## monoclinic ordered Ga0.125Al0.875N in Cm, antimony-on-gallium substitution, alloy with ordered site occupancies
G₀W₀@r2SCAN + r2SCAN relaxation energies results
remark: a charge may not be stable; the host's gap may be too narrow; not converged with the cell's size; not checked against measurements
(0/+) CTL above the VBM: 3.45 eV
(2−/−) CTL above the VBM: 5.20 eV

## F_O point defect in suspended monolayer SnO
rev-vdW-DF2 results
remark: such values missed their lab check
(0/+) CTL above the VBM: 1.81 eV
(0/+) CTL below the CBM: 1.24 eV
(+1/0) charge transition level relative to the vacuum level: -3.78 eV
(−/0) CTL above the VBM: 2.49 eV
(−/0) CTL below the CBM: 0.56 eV
(0/-1) charge transition level relative to the vacuum level: -3.09 eV

## rhombohedral IGZO (ZnInGaO4) in R3m, platinum-on-gallium substitution
r2SCAN with HSE06 band edges results
remark: not converged with the cell's size; spin-orbit coupling matters here, and is left out; less sure for a partly filled d or f shell; the host's gap may be too narrow
(+/2+) CTL above the VBM: 0.42 eV
(+/2+) CTL below the CBM: 2.61 eV

## monoclinic hafnium dioxide in P21/c, hafnium vacancy, total magnetic moment 0 μB for q = -2 and 1 μB for q = -3, metastable configuration at q = -3
DD-r2SCAN results
remark: one charge is never the lowest (negative U)
(3−/2−) CTL above the VBM: 2.52 eV
(3−/2−) CTL below the CBM: 4.06 eV

## an extra Ru atom in amorphous La2Si2O7, mean over cells' lowest sites
DFT (r2SCAN) results
remark: not checked against measurements; a learned potential made the glass
(3+/4+) CTL above the VBM: 1.01 eV
(2+/3+) CTL above the VBM: 1.59 eV
(+/2+) CTL above the VBM: 2.57 eV
(0/+) CTL above the VBM: 2.83 eV
(−/0) CTL above the VBM: 3.61 eV

## α-aluminium oxide in R-3c, hydrogen-on-oxygen substitution
hybrid DFT (HSE06) results
remark: the carriers may be the host's own; the host's gap may be too narrow; this method missed its lab check
(−/+) CTL above the VBM: 6.98 eV
(−/+) CTL below the CBM: 1.13 eV

## a vacancy of Se beside a vacancy of Se across the layer in free-standing monolayer 1T-SnSe2
r2SCAN+rVV10 + SOC results
remark: such values missed their lab check
(+/2+) CTL above the VBM: -0.08 eV
(+/2+) CTL below the CBM: 1.16 eV
(+2/+1) charge transition level relative to the vacuum level: -6.38 eV
(0/+) CTL above the VBM: 0.51 eV
(0/+) CTL below the CBM: 0.57 eV
(+1/0) charge transition level relative to the vacuum level: -5.79 eV

## ruthenium atom replacing molybdenum in a free-standing 2H-MoS2 monolayer
rev-vdW-DF2 results
remark: such values missed their lab check
(−/0) CTL above the VBM: 1.83 eV
(−/0) CTL below the CBM: -0.11 eV
(0/-1) charge transition level relative to the vacuum level: -4.33 eV

## monoclinic ZrO2 in P21/c, Rh on Zr's site, in its lowest form at each charge
DFT (r2SCAN) results
remark: not checked against measurements
(−/0) CTL above the VBM: 1.34 eV
pressure coefficient of ε(0/-1) − EV: 10 meV/GPa
∂(E_CBM − ε(0/-1))/∂P: -9 meV/GPa

## YAG (yttrium aluminum garnet), ruthenium-on-yttrium substitution
DD-RSH-CAM results
remark: less sure for a partly filled d or f shell; the host's gap may be too wide
(2−/−) CTL above the VBM: 7.12 eV
(2−/−) CTL below the CBM: 0.97 eV

## 2H-MoSe2 in P63/mmc, Ge on Mo's site
hybrid DFT (HSE06) results
(−/0) CTL above the VBM: 0.44 eV
(−/0) CTL below the CBM: 0.97 eV
(2−/−) CTL above the VBM: 0.96 eV
(2−/−) CTL below the CBM: 0.45 eV

## tungstenite (tungsten disulphide) in P63/mmc, calcium-on-tungsten substitution
DD-RSH-CAM results
(−/0) CTL above the VBM: 0.21 eV
(−/0) CTL below the CBM: 1.41 eV
(2−/−) CTL above the VBM: 0.84 eV
(2−/−) CTL below the CBM: 0.78 eV

## cubic Y2O3 in Ia-3, interstitial Zn
DD-RSH-CAM results
remark: a lower state may be missing; a charge may not be stable; the host's gap may be too wide; this method missed its lab check
(−/0) CTL above the VBM: 5.97 eV
(−/0) CTL below the CBM: 1.11 eV

## 4H-SiC in P63mc, Cu on C's site, on the 2a site with 4 Si neighbours at a mean 1.89 Å
G₀W₀@r2SCAN + r2SCAN relaxation energies results
remark: less sure for a partly filled d or f shell; an unsure finite-size correction; a charge may not be stable; the host's gap may be too narrow; not converged with the cell's size; not checked against measurements
(2+/3+) CTL above the VBM: 1.21 eV

## CaF2 in Fm-3m, P on F's site
hybrid DFT (HSE06) results
remark: the host's gap may be too narrow
(−/0) CTL above the VBM: 6.03 eV
(−/0) CTL below the CBM: 3.41 eV
(2−/−) CTL above the VBM: 7.22 eV
(2−/−) CTL below the CBM: 2.22 eV

## hafnon (hafnium orthosilicate), interstitial ruthenium
hybrid DFT (HSE06) results
remark: a lower state may be missing; less sure for a partly filled d or f shell; the host's gap may be too narrow; this method missed its lab check
(0/+) CTL above the VBM: 4.27 eV
(0/+) CTL below the CBM: 2.95 eV
(2−/0) CTL above the VBM: 5.23 eV
(2−/0) CTL below the CBM: 1.99 eV